Calculated properties

With Stillinger-Weber (force field), we obtain for Cd₄SSeTe₂ [I4̄2m, no. 121] (remark: without LO-TO splitting) an ω_max(Γ) of 341 cm^-1.
With SevenNet-0 (machine-learned potential), we obtain for MgZr₃Ir₂NiIn₂ [Amm2, no. 38] (remark: without LO-TO splitting) an ω_max(Γ) of 290 cm^-1.
Calculations on B₅PAs₂Sb₂ [I4̄m2, no. 119] with PET-OMAD-S+D3(BJ) (machine-learned potential) (remark: without LO-TO splitting) yield an ω_max(Γ) of 718 cm^-1.
With MACE-MPA-0 (machine-learned potential), we obtain for CrFe₂Co [I4̄m2, no. 119] (remark: without LO-TO splitting) an ω_max(Γ) of 195 cm^-1.
With SevenNet-l3i5 (machine-learned potential), we obtain for Cd₂Hg₂S₃Te [Pmmm, no. 47] (remark: without LO-TO splitting) an ω_max(Γ) of 199 cm^-1.
Calculations on Li₂ThAs₂ [P3̄m1, no. 164] with GGA-PBEsol (remark: without LO-TO splitting) yield an ω_max(Γ) of 349 cm^-1.
Calculations on Fe2NiSn [P4/mmm] (on the lattice of Ir2NiSn) with r²SCAN (remark: without LO-TO splitting) yield an ω_max(Γ) of 248 cm^-1.
Calculations on Zn₃TlFeO₆ [R3m, no. 160] with PET-OMat-S (machine-learned potential) (remark: without LO-TO splitting) yield an ω_max(Γ) of 558 cm^-1.
Calculations on YAgSi [P6₃/mmc, no. 194] with GGA-PBEsol (remark: without LO-TO splitting) yield an ω_max(Γ) of 312 cm^-1.
With PET-OMAD-S (machine-learned potential), we obtain for WAlS4 [Pmmm] (remark: without LO-TO splitting) an ω_max(Γ) of 481 cm^-1.
With MACE-MPA-0 (machine-learned potential), we obtain for Hf6Al2O [P-3m1] (remark: without LO-TO splitting) an ω_max(Γ) of 379 cm^-1.
Calculations on Fe₂PtPdNi₄ [P4/mmm, no. 123] with EAM (force field) (remark: without LO-TO splitting) yield an ω_max(Γ) of 277 cm^-1.
Calculations on HfV₄C₅ [R3̄m, no. 166] with SevenNet-l3i5 (machine-learned potential) (remark: without LO-TO splitting) yield an ω_max(Γ) of 685 cm^-1.
With GGA-PBEsol, we obtain for BaAg₂SiTe₃Se [Cmm2, no. 35] (remark: without LO-TO splitting) an ω_max(Γ) of 404 cm^-1.
Calculations on Sc2InAgSe4 [P2/m] with PET-MAD-S 1.6 (machine-learned potential) (remark: without LO-TO splitting) yield an ω_max(Γ) of 275 cm^-1.
Calculations on CSe₂ [P4₂/mnm, no. 136] (pressure: 4.5 GPa) with optB88-vdW (remark: without LO-TO splitting) yield an ω_max(Γ) of 1242 cm^-1.
Calculations on CaAg2GeO4 [I222] with SevenNet-0 (machine-learned potential) (remark: without LO-TO splitting) yield an ω_max(Γ) of 616 cm^-1.
Calculations on Mn₂InGe [P4/mmm, no. 123] with PET-OMat-S (machine-learned potential) (remark: without LO-TO splitting) yield an ω_max(Γ) of 220 cm^-1.
Calculations on KAsS₃ [Immm, no. 71] with PET-MAD-S 1.6 (machine-learned potential) (remark: without LO-TO splitting) yield an ω_max(Γ) of 490 cm^-1.
With MACE-MPA-0 (machine-learned potential), we obtain for Pb₃SSeTe [P3m1, no. 156] (remark: without LO-TO splitting) an ω_max(Γ) of 214 cm^-1.
With MACE-MPA-0 (machine-learned potential), we obtain for Rh₄PdSi₂ [R3̄m, no. 166] (remark: without LO-TO splitting) an ω_max(Γ) of 307 cm^-1.
With r²SCAN, we obtain for TlS [I4/mcm, no. 140] (lattice parameters set to TlSe values) (remark: without LO-TO splitting) an ω_max(Γ) of 287 cm^-1.
With PET-OMat-S (machine-learned potential), we obtain for CrRu₂ [C2/m, no. 12] (remark: without LO-TO splitting) an ω_max(Γ) of 256 cm^-1.
With MACE-MPA-0 (machine-learned potential), we obtain for Y₂Fe₂CGe₂ [C2/m, no. 12] (remark: without LO-TO splitting) an ω_max(Γ) of 821 cm^-1.
Calculations on Zr₆PdGa [Pm3̄, no. 200] with MACE-MPA-0 (machine-learned potential) (remark: without LO-TO splitting) yield an ω_max(Γ) of 162 cm^-1.
Calculations on In₂Al₄P₅Sb [P3m1, no. 156] with PET-MAD-S 1.6 (machine-learned potential) (remark: without LO-TO splitting) yield an ω_max(Γ) of 460 cm^-1.
Calculations on KRhSe₂ [R3̄m, no. 166] with GGA-PBEsol (remark: without LO-TO splitting) yield an ω_max(Γ) of 235 cm^-1.
With DFT-LDA, we obtain for CrAu₃ [Pm3̄m, no. 221] (remark: without LO-TO splitting) an ω_max(Γ) of 189 cm^-1.
With GGA-PBEsol, we obtain for AuCuSe [Cmcm] (remark: without LO-TO splitting) an ω_max(Γ) of 235 cm^-1.
With GGA-PBEsol, we obtain for Al₅P₂As₂Sb [C2, no. 5] (remark: without LO-TO splitting) an ω_max(Γ) of 413 cm^-1.
With rVV10, we obtain for CS₁₄ [R3̄m, no. 166] (pressure: 1 GPa) (remark: without LO-TO splitting) an ω_max(Γ) of 1483 cm^-1.
Calculations on HgZn6S7 [R3m] with Stillinger-Weber (force field) (remark: without LO-TO splitting) yield an ω_max(Γ) of 467 cm^-1.